First-principles data

Formula; Symmetry; Method; Energy of formation [eV per atom]
HfRuGe; P-6m2; DFT (PBEsol); -0.58
NbRu2Co; Pmm2; DFT (PBEsol); -0.14